Calculated properties

CaGa3Al (space group I4mm) by r2SCAN+SOC (remark: doubtful: it includes the strain energy of another functional's geometry) -> formation enthalpy -0.37 eV atom⁻¹
B20 CrGe (space group P213) by GGA-PBEsol -> volume per atom 13.0 A^3/atom
tetragonal SrNiGa₃(100) (space group I4mm, no. 107), film thickness 6.4 Å by HSE -> density of electronic states g(E) within roughly 0.2 eV on either side of the Fermi level 0.461 states/eV per atom
trigonal RuI₃ (space group P3̄1m, no. 162), 2D form, 2 monolayers by r²SCAN -> density of electronic states g(E) within roughly 0.2 eV on either side of the Fermi level 0.737 states/eV per atom, spin polarization around the Fermi energy -85.80 %, max. atomic spin moment ms 0.661 Bohr magnetons